Simulation summary

amorphous indium-gallium oxide (2:1 In:Ga), In atom (bonded to 5 O; 2.99 Å from the defect) at interstitial H (charge +1; as a hydroxyl; nearest metals Ga at 2.4 Å, Ga at 2.4 Å, Ga at 2.4 Å, In at 2.8 Å and In at 2.9 Å) / LAK on r²SCAN geometries (remark: such values missed their lab check, which had only other elements; a learned potential made the glass) / ¹¹⁵In quadrupole coupling C_Q (eQV_zz/h): 324 MHz